DFT results

## ditantalum pentoxide in Pbam, No. 55
MACE-MPA-0 (machine-learned potential) results
remark: doubtful
energy relative to the Pmmn structure: 75.55 meV/atom